formula; symmetry; functional; result
Cs2PdF5; P4/mmm; r2SCAN; hole mass (along c) 0.18 m_e
Ti2FeRu2Rh3B2; Pbam; r2SCAN; states at the Fermi level 0.29 per eV per atom
NiIrGe2; Pmn21; r2SCAN; "colour CIELAB (L*) 77; colour CIELAB (a*) 2; colour CIELAB (b*) 4; colour CIELAB (C*) 4"
SrSn2GeBr8; P2/m; r2SCAN; r2SCAN gap without the coupling 2.10 eV
Sr2YBiO6; C2/m; r2SCAN; "mean Bader charge (Sr) 1.63 e; mean Bader charge (Y) 2.22 e; mean Bader charge (Bi) 2.61 e; mean Bader charge (O) -1.35 e"
AgPdO(PO4); P-1; r2SCAN; "hole mass (at 19° from a) 4.4 m_e; hole mass (at 19° from the normal to the ab plane) 5.8 m_e; hole mass (at 14° from b) 11 m_e"
Co(VO)2(PO4)2; P21/c; r2SCAN+U; "electron density of states mass 16 m_e; effective density of conduction states at 300 K 1.6e+21 per cm³; distance to the next conduction band of its spin 0.00 eV; hole mass 17 m_e; hole density of states mass 11 m_e; effective density of valence states at 300 K 9.5e+20 per cm³"
Li2AgAsS4; I-42m; r2SCAN; formation energy -0.7 eV per atom